{"compound": "added nickel atom in densified amorphous SiO2", "system": "charge q = -1, EF − E_VBM = Eg/2, mean of the per-cell minimum-energy sites", "method": "DD-PBE0 on r2SCAN geometries", "remark": "not checked against measurements; the glass is a bond-switching model", "solution energy relative to an isolated Ni atom [eV]": 1.70}
{"compound": "AuAl2", "space_group": "Fm-3m", "system": "Mg-on-Al substitution (Mg(Al))", "method": "RPBE on r2SCAN geometries", "remark": "not checked against measurements", "solution energy of Mg relative to bulk Mg and bulk Al [eV]": -0.03}
{"compound": "Ti2N", "space_group": "P42/mnm", "system": "Rh in an interstitial position (Rh(i))", "method": "r2SCAN", "remark": "not checked against measurements", "dissolution energy of Rh, referenced to bulk Rh [eV]": 3.57}
{"compound": "a-La2O3", "system": "one He atom, min.-energy site, 1 cell, d(center–nearest atom) = 2.8 Å in pristine glass, min. contact d(He···La) = 2.82 Å", "method": "r2SCAN on r2SCAN+rVV10 geometries", "remark": "not checked against measurements; a learned potential made the glass", "insertion energy (from the gas phase, negative when bound) [eV]": 0.09}
{"compound": "Mo3Si", "space_group": "Pm-3n", "system": "Ru in an interstitial position (Ru(i))", "method": "PBEsol on r2SCAN geometries", "remark": "not checked against measurements", "dissolution energy of Ru, referenced to bulk Ru [eV]": 6.01}
{"compound": "WN", "space_group": "Pm-3m", "system": "Re-on-W substitution (Re(W))", "method": "r2SCAN", "remark": "not checked against measurements", "solution energy of Re relative to bulk Re and bulk W [eV]": 0.72}
{"compound": "OsAl", "space_group": "Pm-3m", "system": "Ir-on-Al substitution (Ir(Al))", "method": "optB86b-vdW on r2SCAN geometries", "remark": "not checked against measurements", "solution energy of Ir relative to bulk Ir and bulk Al [eV]": 2.08}
{"compound": "Zr", "space_group": "P63/mmc", "system": "Sb on Zr's site", "method": "r2SCAN", "remark": "not checked against measurements", "dissolution energy of Sb, referenced to bulk Sb [eV]": -1.54}
{"compound": "ZrSi2", "space_group": "Cmcm", "system": "bound F–vacancy pair, with the vacancy on the Si site,, most favorable of the nonequivalent Si sites, F surrounded by 2 Zr and 3 Si, counting the cost of creating the vacancy, chemical potentials of F from gaseous F2 and of Si from its elemental phase", "method": "r2SCAN", "remark": "not checked against measurements", "solution energy without ZPE correction [eV]": -1.98, "zero-point-corrected energy of solution ΔE_sol [eV]": -1.97}
{"compound": "NbN", "space_group": "P-6m2", "system": "Zn on N's site", "method": "optB86b-vdW on r2SCAN geometries", "remark": "not checked against measurements", "solution energy of Zn relative to bulk Zn and N2 [eV]": 8.50}
{"compound": "IrSi", "space_group": "Pnma", "system": "bound Br–vacancy pair, with the vacancy on the Ir site,, Br with 6 Si and 1 Ir neighbors, including Ir vacancy formation, chemical potentials from gaseous Br2 for Br and the pure element for Ir", "method": "PBEsol on rescaled r2SCAN geometries", "remark": "not checked against measurements", "solution energy without ZPE correction [eV]": 3.89, "solution energy including r2SCAN zero-point energy [eV]": 3.91}
{"compound": "Ta2C", "space_group": "P-3m1", "system": "Sn-on-Ta substitution (Sn(Ta)), rich limits from the elemental reference phases or the onset of spontaneous vacancy formation, neglecting secondary compound phases", "method": "RPBE on r2SCAN geometries", "remark": "not checked against measurements", "solution energy of Sn under Ta-rich conditions, relative to bulk Sn [eV]": 3.37, "solution energy of Sn under C-rich conditions, relative to bulk Sn [eV]": 2.38}
{"compound": "excess Ru atom in non-crystalline WO3", "system": "net charge 0, mean of per-cell minimum-energy sites", "method": "r2SCAN", "remark": "not checked against measurements; a learned potential made the glass; charge or spin leaves the guest in some cells; the glass settled further in some cells", "E_sol (ref. bulk Ru) [eV]": 1.65, "solution energy relative to an isolated Ru atom [eV]": -4.62}
{"compound": "Nb2N", "space_group": "P-31m", "system": "Be-on-N substitution (Be(N)), most favorable crystallographically distinct site", "method": "PBEsol on r2SCAN geometries", "remark": "not checked against measurements", "solution energy of Be relative to bulk Be and N2 [eV]": 4.29}
{"compound": "an extra Nb atom in hydrogenated amorphous silicon carbonitride (SiCN:H) with 39% H", "system": "charge 0, mean over cells' lowest sites", "method": "r2SCAN+rVV10 on r2SCAN geometries", "remark": "not checked against measurements; the glass is a bond-switching model", "E_sol (ref. bulk Nb) [eV]": 1.92, "solution energy relative to an isolated Nb atom [eV]": -4.84}
{"compound": "excess Ti atom in non-crystalline Al2O3", "system": "charge q = +2, EF − E_VBM = Eg/2, mean of the per-cell minimum-energy sites", "method": "PBEsol on r2SCAN geometries", "remark": "not checked against measurements; a learned potential made the glass", "E_sol (ref. bulk Ti) [eV]": -0.52, "solution energy relative to an isolated Ti atom [eV]": -6.34}
{"compound": "excess Rh atom in non-crystalline Sc2O3", "system": "charge q = +1, EF − E_VBM = Eg/2, mean of the per-cell minimum-energy sites", "method": "PBEsol on r2SCAN geometries", "remark": "not checked against measurements; a learned potential made the glass; the glass settled further in some cells", "E_sol (ref. bulk Rh) [eV]": 1.91, "solution energy relative to an isolated Rh atom [eV]": -4.76}
{"compound": "Ni2Al3", "space_group": "P-3m1", "system": "Li-on-Ni substitution (Li(Ni))", "method": "PBEsol on r2SCAN geometries", "remark": "not checked against measurements", "solution energy of Li relative to bulk Li and bulk Ni [eV]": 1.61}
{"compound": "RhSi", "space_group": "Pnma", "system": "Re in an interstitial position (Re(i))", "method": "PBEsol on r2SCAN geometries", "remark": "not checked against measurements; it pushes an atom of Rh off its site", "dissolution energy of Re, referenced to bulk Re [eV]": 4.11}
{"compound": "TiTaN2", "space_group": "I41/amd", "system": "Fe in an interstitial position (Fe(i)), ordered alloy", "method": "r2SCAN", "remark": "not checked against measurements", "dissolution energy of Fe, referenced to bulk Fe [eV]": 5.88}
{"compound": "amorphous Na2Si2O5", "system": "one Ar atom, at one cell's lowest site, centred 2.35 Å from the nearest atom of the undisturbed glass, closest contact Ar to Na 2.73 Å", "method": "r2SCAN on r2SCAN+rVV10 geometries", "remark": "not checked against measurements; a learned potential made the glass", "insertion energy (from the gas phase, negative when bound) [eV]": 0.51}
{"compound": "excess In atom in non-crystalline LaAlO3", "system": "charge q = +3, EF − E_VBM = Eg/2, mean of the per-cell minimum-energy sites", "method": "DD-PBE0 on r2SCAN geometries", "remark": "not checked against measurements; a learned potential made the glass", "solution energy relative to an isolated In atom [eV]": -1.96}
{"compound": "excess Ti atom in non-crystalline Si2N2O", "system": "net charge 0, mean of per-cell minimum-energy sites", "method": "HSE06 on r2SCAN geometries", "remark": "not checked against measurements; a learned potential made the glass; the guest binds to a flaw of the glass in some cells; the glass settled further in some cells", "solution energy relative to an isolated Ti atom [eV]": -4.67}
{"compound": "Ta2AlC", "space_group": "P63/mmc", "system": "Cl trapped at a vacancy of C, Cl next to 6 Ta and 6 C, including the vacancy's formation, Cl taken from Cl2 gas, removed C referred to the pure element", "method": "r2SCAN", "remark": "not checked against measurements; a site further from the vacancy may bind it more", "solution energy without ZPE correction [eV]": 5.46, "zero-point-corrected energy of solution ΔE_sol [eV]": 5.51}
{"compound": "W", "space_group": "Pm-3n", "system": "He–vacancy complex, the lowest of the inequivalent W sites, He next to 14 W, including the vacancy's formation, He taken from He gas", "method": "PBEsol on rescaled r2SCAN geometries", "remark": "not checked against measurements", "solution energy without ZPE correction [eV]": 5.47, "solution energy including r2SCAN zero-point energy [eV]": 5.55}
{"compound": "single Rh interstitial in amorphous sp² BN", "system": "charge q = +2, EF − E_VBM = Eg/2, mean of the per-cell minimum-energy sites", "method": "PBEsol on r2SCAN geometries", "remark": "not checked against measurements; the glass is a bond-switching model; the glass settled further in some cells", "E_sol (ref. bulk Rh) [eV]": 3.31, "solution energy relative to an isolated Rh atom [eV]": -3.37}
{"compound": "amorphous TiSi2O6", "system": "one Cl2 molecule, at one cell's lowest site, centred 2.89 Å from the nearest atom of the undisturbed glass, closest contact Cl to O 2.83 Å", "method": "r2SCAN+rVV10", "remark": "not checked against measurements; a learned potential made the glass; for the intact gas, which may also react with the glass", "insertion energy (from the gas phase, negative when bound) [eV]": -0.63, "change in zero-point energy on dissolution [eV]": 0.03}
{"compound": "NbSi2", "space_group": "P6222", "system": "Ir on Nb's site", "method": "RPBE on r2SCAN geometries", "remark": "not checked against measurements", "solution energy of Ir relative to bulk Ir and bulk Nb [eV]": 1.18}
{"compound": "extra Ni atom in H-free amorphous silicon oxycarbide with 9% C", "system": "net charge 0, mean of per-cell minimum-energy sites", "method": "r2SCAN+rVV10 on r2SCAN geometries", "remark": "not checked against measurements; the glass is a bond-switching model", "E_sol (ref. bulk Ni) [eV]": 2.00, "solution energy relative to an isolated Ni atom [eV]": -2.85}
{"compound": "TiAl", "space_group": "P4/mmm", "system": "Cl in an interstitial position (Cl(i)), chlorine in its most stable position, adjacent to 1 Al and 4 Ti, off-site displacement of host Al, uptake from HCl with H2 evolution", "method": "PBEsol on rescaled r2SCAN geometries", "remark": "not checked against measurements; run without spin, though r2SCAN would give the crystal moments", "solution energy without ZPE correction [eV]": 2.51, "solution energy including r2SCAN zero-point energy [eV]": 2.53}
{"compound": "amorphous As2Se3", "system": "one CH4 molecule, at one cell's lowest site, centred 2.57 Å from the nearest atom of the undisturbed glass, closest contact H to Se 2.80 Å", "method": "r2SCAN+rVV10", "remark": "not checked against measurements; a learned potential made the glass", "insertion energy (from the gas phase, negative when bound) [eV]": -0.06, "change in zero-point energy on dissolution [eV]": 0.05}
{"compound": "Ta", "space_group": "P42/mnm", "system": "B trapped at a vacancy, the lowest of the inequivalent Ta sites, B next to 10 Ta, including the vacancy's formation, B taken from α-rhombohedral B", "method": "r2SCAN", "remark": "not checked against measurements", "solution energy without ZPE correction [eV]": 0.98}